SrAl4 (I4/mmm), Cs substituting for Sr, 1 in 5 | PET-OMat-S (machine-learned potential) | substitution energy 2.11 eV
rutile-type iridium(IV) oxide, Si on the Ir site (Si_Ir), 1 in 8 | TPSS (remark: doubtful: it includes the strain energy of another functional's geometry) | substitution energy -5.02 eV
hexagonal WMoSe₄ (P6̄m2), Sb on the Mo site (Sb_Mo), under -1.6% of biaxial strain in the (0001) plane, 1 in 4 | LDA (remark: doubtful: it includes the strain energy of another functional's geometry) | substitution energy 5.26 eV
NbWS2Se2 (P-6m2), Mo substituting for W, 1 in 4 | LDA (remark: doubtful: it includes the strain energy of another functional's geometry) | substitution energy -0.27 eV
InSb (P3m1), Al substituting for In, 1 in 18 | GGA-PBE (remark: doubtful: it includes the strain energy of another functional's geometry) | substitution energy -0.06 eV
monoclinic InGaAl₂N₄ (Pm), Sn on the Ga site (Sn_Ga), 1 in 4 | SevenNet-0 (machine-learned potential) | substitution energy 1.31 eV
InGa2P3 (P3m1), Cd substituting for Ga (site 1 of 2), 1 in 8 | WC (remark: doubtful: it includes the strain energy of another functional's geometry) | substitution energy 1.27 eV
rhombohedral Au₃AsS₃ (R3c), Zn on the As site (Zn_As), 1 in 4 | GGA-PBE (remark: doubtful: it includes the strain energy of another functional's geometry) | substitution energy 0.43 eV
hexagonal SnGe (P6₃mc), Ga on the Sn site (Ga_Sn), 1 in 18 | MACE-MPA-0 (machine-learned potential) | substitution energy 0.00 eV
GaAlN2 (Pmc21), Fe substituting for Ga, 1 in 8 | GGA-PBE (remark: doubtful) | substitution energy 2.00 eV
HfZr2S6 (P-3m1), Bi substituting for Hf, 1 in 4 | GGA-PBEsol (remark: doubtful: it includes the strain energy of another functional's geometry) | substitution energy 5.40 eV
Ga2AlP3 (P63mc), Si substituting for P (next to 3 Al and 1 Ga), 1 in 18 | GGA-PBEsol | substitution energy 2.33 eV
rhombohedral CoAg (R3̄m), Ni on the Ag site (Ni_Ag), 1 in 16 | r²SCAN (remark: doubtful: it includes the strain energy of another functional's geometry) | substitution energy -0.17 eV
altaite (lead monotelluride), As on the Te site (As_Te), 1 in 16 | GGA-PBEsol (remark: doubtful) | substitution energy 1.16 eV
tetragonal HfZrSi₂O₈ (I4̄m2), Bi on the Si site (Bi_Si) (site 1 of 2), 1 in 6 | MACE-MPA-0 (machine-learned potential) | substitution energy 8.61 eV
orthorhombic Ga₂AlAs₂Sb (Pmn2₁), Sn on the Sb site (Sn_Sb), 1 in 4 | PBE+D3(BJ) (remark: doubtful: it includes the strain energy of another functional's geometry) | substitution energy 0.73 eV